First-principles data

| compound | symmetry | functional | result |
|---|---|---|---|
| gold cyanide | P6mm | r²SCAN+rVV10 | bulk modulus 64 GPa |
| MnAg2Zn4 | Cmmm | r2SCAN | free-carrier plasma frequency 6.90 eV; square root of the mean-square Fermi velocity 9.24 ×10⁵ m/s; ρ_0 × λ 10.8 ×10⁻¹⁶ Ω m²; minimum unscreened plasma frequency 6.71 eV; maximum plasma frequency 7.02 eV; ρ_0λ along the best axis 10.4 ×10⁻¹⁶ Ω m² |
| Sr2MnS3 | Pnma | r2SCAN | energy above the convex hull 21 meV/atom; cohesive energy per atom 4.61 eV per atom; density 3.75 g/cm^3 |
| Pb3Zr2TiO9 | Cm | r2SCAN | electron effective mass along a 0.82 m₀; effective electron mass in the b direction 1.8 m₀; effective mass of electrons along the crystallographic c axis 20 m₀ |